r2SCAN+U shifted to the HSE06 gap predicts that FeSnWO6 (space group C2/c) has a theoretical onset–gap separation (E<sub>onset</sub> − E<sub>gap</sub>) of 0.09 eV, a direct optical absorption onset E<sub>onset</sub> at 10 μm⁻¹ of 2.57 eV, a direct optical absorption coefficient α at λ = 589 nm of 2.5 per μm and an ideal solar cell efficiency for a 0.5 μm thick absorber with direct absorption only of 22.2 %. r2SCAN+rVV10 shifted to the HSE06 gap predicts that K<sub>2</sub>SmPuTe<sub>4</sub> (space group P2/m) (remark: 4f levels left out) has a theoretical onset–gap separation (E<sub>onset</sub> − E<sub>gap</sub>) of 0.11 eV, a direct optical absorption onset E<sub>onset</sub> at 10 μm⁻¹ of 2.67 eV, a direct optical absorption coefficient α at λ = 589 nm of 1.6 per μm and an ideal solar cell efficiency for a 0.5 μm thick absorber with direct absorption only of 20.1 %. r2SCAN+rVV10 shifted to the HSE06 gap predicts that Ba<sub>8</sub>AsP<sub>3</sub>Cl<sub>4</sub> (space group R-3m) has a theoretical onset–gap separation (E<sub>onset</sub> − E<sub>gap</sub>) of 0.03 eV, a direct optical absorption onset E<sub>onset</sub> at 10 μm⁻¹ of 2.49 eV, a direct optical absorption coefficient α at λ = 589 nm of 7.2 per μm and an ideal solar cell efficiency for a 0.5 μm thick absorber with direct absorption only of 26.7 %. r2SCAN shifted to the HSE06 gap gives AuScS<sub>2</sub> (space group R-3m) a theoretical onset–gap separation (E<sub>onset</sub> − E<sub>gap</sub>) of 0.96 eV, a direct optical absorption onset E<sub>onset</sub> at 10 μm⁻¹ of 3.30 eV, a direct optical absorption coefficient α at λ = 589 nm of 0.00 per μm and an ideal solar cell efficiency for a 0.5 μm thick absorber with direct absorption only of 2.1 %. r2SCAN+U shifted to the HSE06 gap predicts that Mn3VSb2(PO4)6 (space group R3) has a theoretical onset–gap separation (E<sub>onset</sub> − E<sub>gap</sub>) of 0.05 eV, a direct optical absorption onset E<sub>onset</sub> at 10 μm⁻¹ of 1.77 eV, a direct optical absorption coefficient α at λ = 589 nm of 7.3 per μm and an ideal solar cell efficiency for a 0.5 μm thick absorber with direct absorption only of 23.3 %. r2SCAN+rVV10 shifted to the HSE06 gap predicts that HfSe2S (space group P21/m) has a theoretical onset–gap separation (E<sub>onset</sub> − E<sub>gap</sub>) of 0.51 eV, a direct optical absorption onset E<sub>onset</sub> at 10 μm⁻¹ of 2.58 eV, a direct optical absorption coefficient α at λ = 589 nm of 5.9 per μm and an ideal solar cell efficiency for a 0.5 μm thick absorber with direct absorption only of 19.1 %. r2SCAN shifted to the HSE06 gap gives La<sub>2</sub>Pr<sub>2</sub>O<sub>4</sub>Se<sub>3</sub> (space group Amm2) (remark: 4f levels left out) a theoretical onset–gap separation (E<sub>onset</sub> − E<sub>gap</sub>) of 0.13 eV, a direct optical absorption onset E<sub>onset</sub> at 10 μm⁻¹ of 2.46 eV, a direct optical absorption coefficient α at λ = 589 nm of 0.00 per μm and an ideal solar cell efficiency for a 0.5 μm thick absorber with direct absorption only of 14.4 %. r2SCAN+rVV10 shifted to the HSE06 gap predicts that Sr<sub>6</sub>Bi<sub>2</sub>PN (space group P2<sub>1</sub>/c) has a theoretical onset–gap separation (E<sub>onset</sub> − E<sub>gap</sub>) of 0.10 eV, a direct optical absorption onset E<sub>onset</sub> at 10 μm⁻¹ of 2.09 eV, a direct optical absorption coefficient α at λ = 589 nm of 10 per μm and an ideal solar cell efficiency for a 0.5 μm thick absorber with direct absorption only of 29.5 %. r2SCAN shifted to the HSE06 gap predicts that RaNi<sub>2</sub>S<sub>4</sub> (space group P2<sub>1</sub>/m) has a theoretical onset–gap separation (E<sub>onset</sub> − E<sub>gap</sub>) of 0.17 eV, a direct optical absorption onset E<sub>onset</sub> at 10 μm⁻¹ of 2.30 eV, a direct optical absorption coefficient α at λ = 589 nm of 0.00 per μm and an ideal solar cell efficiency for a 0.5 μm thick absorber with direct absorption only of 17.2 %. r2SCAN+rVV10 shifted to the HSE06 gap predicts that CaTe<sub>2</sub> (space group I4/mcm) has a theoretical onset–gap separation (E<sub>onset</sub> − E<sub>gap</sub>) of 1.29 eV, a direct optical absorption onset E<sub>onset</sub> at 10 μm⁻¹ of 2.15 eV, a direct optical absorption coefficient α at λ = 589 nm of 6.5 per μm and an ideal solar cell efficiency for a 0.5 μm thick absorber with direct absorption only of 5.1 %. r2SCAN+rVV10 shifted to the HSE06 gap gives MgCdSe<sub>2</sub> (space group P3m1) a theoretical onset–gap separation (E<sub>onset</sub> − E<sub>gap</sub>) of 0.04 eV, a direct optical absorption onset E<sub>onset</sub> at 10 μm⁻¹ of 3.58 eV, a direct optical absorption coefficient α at λ = 589 nm of 0.00 per μm and an ideal solar cell efficiency for a 0.5 μm thick absorber with direct absorption only of 14.0 %. r2SCAN+rVV10 shifted to the HSE06 gap predicts that GaSb (space group P4<sub>2</sub>/mnm) has a theoretical onset–gap separation (E<sub>onset</sub> − E<sub>gap</sub>) of 0.28 eV, a direct optical absorption onset E<sub>onset</sub> at 10 μm⁻¹ of 2.14 eV, a direct optical absorption coefficient α at λ = 589 nm of 9.4 per μm and an ideal solar cell efficiency for a 0.5 μm thick absorber with direct absorption only of 19.5 %. r2SCAN+rVV10 shifted to the HSE06 gap predicts that Tl2CuSbS4 (space group I-4) has a theoretical onset–gap separation (E<sub>onset</sub> − E<sub>gap</sub>) of 0.08 eV, a direct optical absorption onset E<sub>onset</sub> at 10 μm⁻¹ of 1.97 eV, a direct optical absorption coefficient α at λ = 589 nm of 27 per μm and an ideal solar cell efficiency for a 0.5 μm thick absorber with direct absorption only of 27.9 %. r2SCAN+rVV10 shifted to the HSE06 gap gives Ga2UBr8 (space group C2/m) a theoretical onset–gap separation (E<sub>onset</sub> − E<sub>gap</sub>) of 0.65 eV, a direct optical absorption onset E<sub>onset</sub> at 10 μm⁻¹ of 4.04 eV, a direct optical absorption coefficient α at λ = 589 nm of 0.00 per μm and an ideal solar cell efficiency for a 0.5 μm thick absorber with direct absorption only of 3.7 %. r2SCAN+U shifted to the HSE06 gap predicts that Li<sub>3</sub>CrO<sub>4</sub> (space group Pc) has a theoretical onset–gap separation (E<sub>onset</sub> − E<sub>gap</sub>) of 0.14 eV, a direct optical absorption onset E<sub>onset</sub> at 10 μm⁻¹ of 2.64 eV, a direct optical absorption coefficient α at λ = 589 nm of 0.00 per μm and an ideal solar cell efficiency for a 0.5 μm thick absorber with direct absorption only of 5.8 %. r2SCAN+rVV10 shifted to the HSE06 gap predicts that HfZr3Se8 (space group R-3m) has a theoretical onset–gap separation (E<sub>onset</sub> − E<sub>gap</sub>) of 0.90 eV, a direct optical absorption onset E<sub>onset</sub> at 10 μm⁻¹ of 1.96 eV, a direct optical absorption coefficient α at λ = 589 nm of 14 per μm and an ideal solar cell efficiency for a 0.5 μm thick absorber with direct absorption only of 13.9 %. r2SCAN shifted to the HSE06 gap gives Li<sub>2</sub>ZrTiRh<sub>2</sub>Sn<sub>2</sub> (space group P-4m2) a theoretical onset–gap separation (E<sub>onset</sub> − E<sub>gap</sub>) of 0.40 eV, a direct optical absorption onset E<sub>onset</sub> at 10 μm⁻¹ of 2.05 eV, a direct optical absorption coefficient α at λ = 589 nm of 19 per μm and an ideal solar cell efficiency for a 0.5 μm thick absorber with direct absorption only of 19.4 %. r2SCAN shifted to the HSE06 gap predicts that Zn<sub>2</sub>Si<sub>2</sub>AsP<sub>3</sub> (space group C2) has a theoretical onset–gap separation (E<sub>onset</sub> − E<sub>gap</sub>) of 0.94 eV, a direct optical absorption onset E<sub>onset</sub> at 10 μm⁻¹ of 3.29 eV, a direct optical absorption coefficient α at λ = 589 nm of 0.0082 per μm and an ideal solar cell efficiency for a 0.5 μm thick absorber with direct absorption only of 4.6 %. r2SCAN+rVV10 shifted to the HSE06 gap predicts that W<sub>3</sub>MoSe<sub>4</sub>S<sub>4</sub> (space group P-6m2) has a theoretical onset–gap separation (E<sub>onset</sub> − E<sub>gap</sub>) of 0.98 eV, a direct optical absorption onset E<sub>onset</sub> at 10 μm⁻¹ of 2.20 eV, a direct optical absorption coefficient α at λ = 589 nm of 6.6 per μm and an ideal solar cell efficiency for a 0.5 μm thick absorber with direct absorption only of 10.4 %. r2SCAN shifted to the HSE06 gap predicts that Ca<sub>5</sub>As<sub>2</sub>OS (space group Cmc2<sub>1</sub>) has a theoretical onset–gap separation (E<sub>onset</sub> − E<sub>gap</sub>) of 0.01 eV, a direct optical absorption onset E<sub>onset</sub> at 10 μm⁻¹ of 2.93 eV, a direct optical absorption coefficient α at λ = 589 nm of 2.9 per μm and an ideal solar cell efficiency for a 0.5 μm thick absorber with direct absorption only of 23.2 %. r2SCAN+rVV10 shifted to the HSE06 gap predicts that MgScInSe3 (space group Cmcm) has a theoretical onset–gap separation (E<sub>onset</sub> − E<sub>gap</sub>) of 0.56 eV, a direct optical absorption onset E<sub>onset</sub> at 10 μm⁻¹ of 2.75 eV, a direct optical absorption coefficient α at λ = 589 nm of 0.00 per μm and an ideal solar cell efficiency for a 0.5 μm thick absorber with direct absorption only of 10.0 %. r2SCAN+rVV10 shifted to the HSE06 gap predicts that LiAg<sub>2</sub>SbSe<sub>4</sub> (space group I-4) has a theoretical onset–gap separation (E<sub>onset</sub> − E<sub>gap</sub>) of 0.09 eV, a direct optical absorption onset E<sub>onset</sub> at 10 μm⁻¹ of 1.85 eV, a direct optical absorption coefficient α at λ = 589 nm of 37 per μm and an ideal solar cell efficiency for a 0.5 μm thick absorber with direct absorption only of 30.8 %. r2SCAN+rVV10 shifted to the HSE06 gap predicts that C16H20AuN4NaO4S6 (space group No. 2) has a theoretical onset–gap separation (E<sub>onset</sub> − E<sub>gap</sub>) of 0.00 eV, a direct optical absorption onset E<sub>onset</sub> at 10 μm⁻¹ of 2.18 eV, a direct optical absorption coefficient α at λ = 589 nm of 0.00 per μm and an ideal solar cell efficiency for a 0.5 μm thick absorber with direct absorption only of 19.2 %. r2SCAN+rVV10 shifted to the HSE06 gap gives CaSb<sub>2</sub>Te<sub>4</sub> (space group R-3m) a theoretical onset–gap separation (E<sub>onset</sub> − E<sub>gap</sub>) of 0.21 eV, a direct optical absorption onset E<sub>onset</sub> at 10 μm⁻¹ of 1.41 eV, a direct optical absorption coefficient α at λ = 589 nm of 38 per μm and an ideal solar cell efficiency for a 0.5 μm thick absorber with direct absorption only of 24.9 %. r2SCAN shifted to the HSE06 gap gives Ag4SiP8 (space group I41/a) a theoretical onset–gap separation (E<sub>onset</sub> − E<sub>gap</sub>) of 0.31 eV, a direct optical absorption onset E<sub>onset</sub> at 10 μm⁻¹ of 2.25 eV, a direct optical absorption coefficient α at λ = 589 nm of 5.0 per μm and an ideal solar cell efficiency for a 0.5 μm thick absorber with direct absorption only of 19.1 %. r2SCAN+rVV10 shifted to the HSE06 gap gives Rb<sub>2</sub>In<sub>2</sub>As<sub>2</sub>O (space group C2/m) a theoretical onset–gap separation (E<sub>onset</sub> − E<sub>gap</sub>) of 0.04 eV, a direct optical absorption onset E<sub>onset</sub> at 10 μm⁻¹ of 2.74 eV, a direct optical absorption coefficient α at λ = 589 nm of 4.3 per μm and an ideal solar cell efficiency for a 0.5 μm thick absorber with direct absorption only of 28.2 %. r2SCAN+rVV10 shifted to the HSE06 gap gives C<sub>20</sub>H<sub>18</sub>Cr (space group P2<sub>1</sub>/c) a theoretical onset–gap separation (E<sub>onset</sub> − E<sub>gap</sub>) of 0.02 eV, a direct optical absorption onset E<sub>onset</sub> at 10 μm⁻¹ of 2.95 eV, a direct optical absorption coefficient α at λ = 589 nm of 0.00 per μm and an ideal solar cell efficiency for a 0.5 μm thick absorber with direct absorption only of 6.1 %. r2SCAN+rVV10 shifted to the HSE06 gap gives C<sub>14</sub>H<sub>11</sub>Br<sub>2</sub>Cu<sub>2</sub>N<sub>5</sub> (space group P-1) a theoretical onset–gap separation (E<sub>onset</sub> − E<sub>gap</sub>) of 0.02 eV, a direct optical absorption onset E<sub>onset</sub> at 10 μm⁻¹ of 2.58 eV, a direct optical absorption coefficient α at λ = 589 nm of 6.3 per μm and an ideal solar cell efficiency for a 0.5 μm thick absorber with direct absorption only of 30.0 %. r2SCAN shifted to the HSE06 gap gives Y<sub>2</sub>Cr<sub>4</sub>Ga<sub>3</sub>N<sub>3</sub> (space group C2/c) a theoretical onset–gap separation (E<sub>onset</sub> − E<sub>gap</sub>) of 0.47 eV, a direct optical absorption onset E<sub>onset</sub> at 10 μm⁻¹ of 1.38 eV, a direct optical absorption coefficient α at λ = 589 nm of 63 per μm and an ideal solar cell efficiency for a 0.5 μm thick absorber with direct absorption only of 16.7 %. r2SCAN+rVV10 shifted to the HSE06 gap gives Tl2SrPuSe4 (space group P2/m) a theoretical onset–gap separation (E<sub>onset</sub> − E<sub>gap</sub>) of 0.09 eV, a direct optical absorption onset E<sub>onset</sub> at 10 μm⁻¹ of 1.56 eV, a direct optical absorption coefficient α at λ = 589 nm of 12 per μm and an ideal solar cell efficiency for a 0.5 μm thick absorber with direct absorption only of 14.4 %. r2SCAN shifted to the HSE06 gap gives alpha-Rh<sub>2</sub>O<sub>3</sub> a theoretical onset–gap separation (E<sub>onset</sub> − E<sub>gap</sub>) of 0.18 eV, a direct optical absorption onset E<sub>onset</sub> at 10 μm⁻¹ of 2.81 eV, a direct optical absorption coefficient α at λ = 589 nm of 0.00 per μm and an ideal solar cell efficiency for a 0.5 μm thick absorber with direct absorption only of 8.0 %. r2SCAN shifted to the HSE06 gap gives La<sub>3</sub>Ta<sub>2</sub>N<sub>5</sub>Se<sub>2</sub> (space group I4/mmm) a theoretical onset–gap separation (E<sub>onset</sub> − E<sub>gap</sub>) of 0.02 eV, a direct optical absorption onset E<sub>onset</sub> at 10 μm⁻¹ of 2.19 eV, a direct optical absorption coefficient α at λ = 589 nm of 8.8 per μm and an ideal solar cell efficiency for a 0.5 μm thick absorber with direct absorption only of 26.6 %.